First-principles data

When an O atom (bonded to 1 In and 2 Ga at 1.84 to 2.21 Å) in a-InGaZnO4 (cooling rate 270 K/ps) (quenched, defect-free, sample ID 3) is calculated with HSE06 on r2SCAN geometries (remark: such values missed their lab check; a learned potential made the glass), the ¹⁷O QCC (C_Q) is 6.94 MHz.